Calculated properties

DFT-r2SCAN predicts that an O atom (neighbours Zn at 1.94 Å (which has 4 O), In at 2.05 Å (5 O), Zn at 2.16 Å (4 O), In at 2.23 Å (6 O); 2.89 Å from the defect) at an O vacancy holding one H (charge +1; as H on metal; the missing O was bonded to 1 In and 3 Zn; nearest metals Zn at 1.9 Å, Zn at 2.0 Å, Zn at 2.2 Å, In at 2.4 Å and Zn at 3.0 Å) in amorphous InZnO_x (In/Zn = 1/1) (remark: not checked against measurements; a learned potential made the glass; without the cell's charged background, about 0.2 eV higher per unit of positive charge; with the core hole its sign may differ) has an initial-state contribution to the O 1s binding energy shift from the average over O atoms in the defect-free film of -0.16 eV and a change in the atom's initial-state O 1s binding energy on introducing the defect of 0.62 eV. LAK on r2SCAN geometries gives an O atom (bonded to 2 In and 1 Ga; 2.91 Å from the defect) at an O vacancy holding one H (charge +1; as H on metal; the missing O was bonded to 2 In, 1 Ga and 1 Zn; nearest metals Ga at 1.9 Å, Zn at 2.5 Å, In at 2.7 Å, In at 3.1 Å and In at 3.6 Å) in a-In–Ga–Zn–O with cation ratio In:Ga:Zn = 3:2:1 (remark: such values missed their lab check; a learned potential made the glass) a C_Q (e²qQ/h) of ¹⁷O of 4.84 MHz. ωB97M-V//r2SCAN+rVV10 predicts that the reaction Hf(py)* + 4 F* → Hf vacancy + HfF4(py)(g) (py = pyridine) at a top Hf atom (originally bonded to 5 F and 1 O) on amorphous HfO₂ surface with an F coverage of 6.7 nm⁻² (cell area 1.19 nm²) (remark: not checked against measurements; a state may be metastable; one patch of a glass that a learned potential made; the surface is metastable, as it has a lower form) has a desorption energy (E_des) of the etch product of 4.70 eV. PBE0-D3(BJ) predicts that gaseous Ti(MeCp)(NH2)3 has a dipole moment μ of 0.43 D, a HOMO level of -6.44 eV, a calculated HOMO–LUMO gap of 5.94 eV, a vibrational zero-point energy of 493.7 kJ/mol, a standard entropy S° at 298 K of 466 J/(mol K) and a harmonic vibrational frequency of the most intense IR band of 679 cm⁻¹.